DFT results

PET-OMAD-S (machine-learned potential) predicts that TaNb₂Al (P4/mmm) has a lowest optical phonon frequency at Γ (imaginary shown as negative) of 145.5 cm^-1.
DFT (PBEsol) gives Ta₅Pb (Cmmm) a lowest optical phonon frequency at Γ (imaginary shown as negative) of 61.97 cm^-1.
HSE06 hybrid DFT gives TiIr (Cmmm) ((001) plane strained biaxially by +1.5%, remaining dimensions unchanged) a lowest optical phonon frequency at Γ (imaginary shown as negative) of 102.6 cm^-1.
SevenNet-l3i5 (machine-learned potential) gives SbSO3F (P21/m) a lowest optical phonon frequency at Γ (imaginary shown as negative) of 41.17 cm^-1.
DFT (PBEsol) gives Sc₄Ru (I4/m) a lowest optical phonon frequency at Γ (imaginary shown as negative) of 114.1 cm^-1.
r2SCAN meta-GGA predicts that Sc₂Hf₂BiSb (I4mm) has a lowest optical phonon frequency at Γ (imaginary shown as negative) of 74.24 cm^-1.
r2SCAN+D3(BJ) predicts that BiSbAs₂ (R3m) has a lowest optical phonon frequency at Γ (imaginary shown as negative) of 45.89 cm^-1.
r2SCAN meta-GGA gives GaAlBN₃ (Imm2) a lowest optical phonon frequency at Γ (imaginary shown as negative) of 209.0 cm^-1.
PET-OMat-S (machine-learned potential) predicts that ScRhCuSi₂ (I4̄m2) has a lowest optical phonon frequency at Γ (imaginary shown as negative) of 129.1 cm^-1.
HSE06 hybrid DFT predicts that CaCu5-type SrPt₅ has a lowest optical phonon frequency at Γ (imaginary shown as negative) of 62.79 cm^-1.
r2SCAN meta-GGA gives Al₂GaB₆ (R3̄m) a lowest optical phonon frequency at Γ (imaginary shown as negative) of 147.9 cm^-1.
PET-OMat-S (machine-learned potential) predicts that Hf₂Pd₃Ag (P4mm) (+0.5% strain applied along the [001] axis) has a lowest optical phonon frequency at Γ (imaginary shown as negative) of 72.87 cm^-1.
HSE06 hybrid DFT gives CdSe (Fm3̄m) (-1.2% equibiaxial strain in (110)) a lowest optical phonon frequency at Γ (imaginary shown as negative) of 81.17 cm^-1.
PET-OMat-S (machine-learned potential) predicts that Cd₃Sn₃S₄Se₂ (P3m1) has a lowest optical phonon frequency at Γ (imaginary shown as negative) of 26.88 cm^-1.
BEEF-vdW predicts that NiPtAg₂O₄ (P2/m) has a lowest optical phonon frequency at Γ (imaginary shown as negative) of 20.53 cm^-1.
r2SCAN meta-GGA gives YNiInSi₂ (I4̄m2) a lowest optical phonon frequency at Γ (imaginary shown as negative) of 85.00 cm^-1.